First-principles data

formula & space group & method & result \\
\hline
Sr$_2$Pd$_7$ & No. 166 & r2SCAN meta-GGA & occupation n_4d per Pd atom 9.4; occupied Pd 4d band center relative to the Fermi level -2.44 eV \\
Cs$_2$CdNp$_2$Se$_6$ & No. 12 & r2SCAN+rVV10 shifted to the HSE06 gap & calculated blueshift of the absorption onset from the bandgap 0.23 eV; direct optical absorption onset E$_{onset}$ at 10 μm⁻¹ 2.66 eV; direct optical absorption coefficient α at λ = 589 nm 0.00 per μm; photovoltaic efficiency limit of a 0.5 μm film from direct optical transitions 12.6 % \\
NbZn$_3$Ga$_3$ & No. 166 & r2SCAN meta-GGA & avg. Im ε$_{inter}$ for λ from 800 to 2500 nm 20 \\
Ra$_3$Y$_2$Cu$_2$PtO$_{10}$ & No. 12 & r2SCAN+U & magnitude of m$_s$(Cu) with SOC 0.63 μB \\
RbNiPuSe3 & P21/m & r2SCAN+rVV10 & electronic DOS at the Fermi energy 0.64 per eV per atom \\
CH$_3$NH$_3$InI$_3$ & No. 6 & r2SCAN+rVV10 & ε$_2$ at 0.5 eV excluding the intraband (Drude) term 0.00; ε$_2$ at 0.75 eV excluding the intraband (Drude) term 0.00; ε$_2$ at 1 eV excluding the intraband (Drude) term 0.00; ε$_2$ at 1.25 eV excluding the intraband (Drude) term 0.00; ε$_2$ at 1.5 eV excluding the intraband (Drude) term 0.00; ε$_2$ at 2 eV excluding the intraband (Drude) term 0.84 \\
Fr$_2$RbIrF$_6$ & No. 225 & r2SCAN shifted to the HSE06 gap+SOC & direct optical absorption onset E$_{onset}$ at 10 μm⁻¹ 8.65 eV; direct optical absorption coefficient α at λ = 589 nm 0.00 per μm; photovoltaic efficiency limit of a 0.5 μm film from direct optical transitions 0.0 % \\
C$_{12}$H$_{11}$CuIN$_3$O & No. 2 & r2SCAN+rVV10 & electron effective mass m$_e$* at 21° from c 3.8 m_0; electron effective mass at 21° from the b axis 7.4 m_0; electron eff. mass (5° off the (100) normal) 15 m_0 \\
CsH$_2$I & No. 59 & r2SCAN+rVV10 & atomic volume 30 Å³/atom \\
ZrPd2Pt8 & C2/m & r2SCAN meta-GGA & absolute value of eQV_zz/h at the palladium nucleus 22.6 MHz; highest NQR transition frequency for Pd 6.76 MHz \\
AcPd$_3$Au$_2$ & No. 191 & r2SCAN meta-GGA & ε$_2$ at 3 eV excluding the intraband (Drude) term 12; ε$_2$ at 5 eV excluding the intraband (Drude) term 6.4 \\
C$_{14}$H$_{10}$Br$_2$CuN$_4$ & No. 14 & HSE06 hybrid DFT & highest Cu on-site moment magnitude within atom-centered spheres 0.64 μB \\
LuNiAl$_4$ & No. 63 & r2SCAN meta-GGA & shear modulus of elasticity 66.7 GPa; tensile modulus 165 GPa; Poisson coefficient 0.24; calculated density 5.73 g/cm³; K 104 GPa; universal elastic anisotropy index 0.43 \\
Ca$_2$Pt$_2$ZnIn$_3$ & No. 8 & r2SCAN meta-GGA & electronic DOS at the Fermi energy 0.42 per eV per atom \\
wittichenite BiCu$_3$S$_3$ & - & r2SCAN meta-GGA & bulk modulus K 43 GPa \\
CuAs$_2$O$_6$ & No. 136 & HSE06 hybrid DFT & calculated minimum direct energy gap 2.34 eV \\